Computed values

PET-MAD-S 1.6+D3(BJ) (machine-learned potential) gives Ba2ScAuO6 (Fm-3m) a lowest optical phonon at the zone centre (negative if imaginary) of 97.08 cm⁻¹, a mean lattice thermal conductivity at 300 K of 5.559 W/(m K) and a mean lattice thermal conductivity at 300 K with a single isotope of each element of 5.579 W/(m K).

r²SCAN gives HfTe (I41md) (+6.75% shear strain between [110] and [001]) a lowest optical phonon at the zone centre (negative if imaginary) of 92.57 cm⁻¹.

r²SCAN predicts that Mg3Nb2O8 (C2/m) has a lowest optical phonon at the zone centre (negative if imaginary) of 124.6 cm⁻¹.

HSE predicts that CaCuSb (P6_3/mmc) has a lowest optical phonon at the zone centre (negative if imaginary) of 56.06 cm⁻¹.

GGA-PBEsol gives YRu2GeSi (I4mm) a lowest optical phonon at the zone centre (negative if imaginary) of 129.3 cm⁻¹.

PET-MAD-S 1.6 (machine-learned potential) gives BeHgPb2As4 (I-42m) (on the lattice of BeHgSn2As4) a lowest optical phonon at the zone centre (negative if imaginary) of 36.56 cm⁻¹.

GGA-PBEsol gives Pd3PtAg2S6 (P-3m1) (at 8 GPa) a lowest optical phonon at the zone centre (negative if imaginary) of 77.37 cm⁻¹.

PET-OMat-S (machine-learned potential) predicts that LiZrIrGe (F-43m) has a lowest optical phonon at the zone centre (negative if imaginary) of 150.7 cm⁻¹, a mean lattice thermal conductivity at 300 K of 7.489 W/(m K) and a mean lattice thermal conductivity at 300 K with a single isotope of each element of 7.691 W/(m K).